- SrBa3Si2O8 (P-3m1): r²SCAN with spin–orbit coupling electronic band gap at the r2SCAN+SOC level 5.27 eV
- K2SiN2 (Ibam): r²SCAN with spin–orbit coupling electronic band gap at the r2SCAN+SOC level 2.56 eV
- mercury hafnium chloride HgHfCl6 (R-3): r²SCAN with spin–orbit coupling electronic band gap at the r2SCAN+SOC level 2.57 eV
- Mg2H3F (Cmcm): r²SCAN with spin–orbit coupling electronic band gap at the r2SCAN+SOC level 4.84 eV
- strontium bismuth gallium oxide Sr6Bi2Ga12O27 (R3): r²SCAN with spin–orbit coupling electronic band gap at the r2SCAN+SOC level 3.35 eV
- Ca5In2Sb6 (Pbam): r²SCAN with spin–orbit coupling electronic band gap at the r2SCAN+SOC level 0.32 eV [experiment: band gap = 0.64 eV (orthorhombic)]
- Nb4Ca3O12F2 (R-3m): r²SCAN with spin–orbit coupling electronic band gap at the r2SCAN+SOC level 3.18 eV
- barium strontium zinc sulfide BaSrZnS3 (Pnma): r²SCAN with spin–orbit coupling electronic band gap at the r2SCAN+SOC level 2.54 eV
- Ba2OClF (P3m1): r²SCAN with spin–orbit coupling electronic band gap at the r2SCAN+SOC level 3.80 eV
- C6H4O2NBr (P-1): r²SCAN with spin–orbit coupling electronic band gap at the r2SCAN+SOC level 2.51 eV
- Rb2AuCl (Cmcm): r²SCAN with spin–orbit coupling electronic band gap at the r2SCAN+SOC level 0.68 eV
- TiNa2Sb2S6 (C2/m): r²SCAN with spin–orbit coupling electronic band gap at the r2SCAN+SOC level 0.59 eV